* C3TaTi5 in C2/m: r²SCAN shear modulus G 124 GPa, tensile modulus 309 GPa
* As24N8RuSn15Zn16 in P1: r²SCAN shear modulus G 39 GPa, tensile modulus 101 GPa
* Li17O36RhTa18 in P-3m1: r²SCAN shear modulus G 108 GPa, tensile modulus 268 GPa
* Zr8MnCu in P-3m1: r²SCAN shear modulus G 33 GPa, tensile modulus 87 GPa